Computed values

InGaZnO4 in a low-density amorphous state at 4.75 g/cm³, O atom (of a hydroxyl; neighbours Zn at 2.00 Å (which has 4 O), In at 2.33 Å (5 O), In at 2.48 Å (4 O); H at 0.971 Å; 0.97 Å from the defect) at interstitial H (charge -1; as a hydroxyl; nearest metals Zn at 2.5 Å, In at 2.8 Å, Ga at 2.9 Å, In at 2.9 Å and Ga at 3.5 Å) by LAK on r²SCAN geometries (remark: such values missed their lab check; a learned potential made the glass; it may ionize in a larger cell; metals trap two of the electrons, and in HSE06 such forms are almost never as stable as charge +1; includes a lasting rearrangement of the glass) -> ¹⁷O quadrupole coupling C_Q (eQV_zz/h) -6.62 MHz, EFG tensor asymmetry 0.22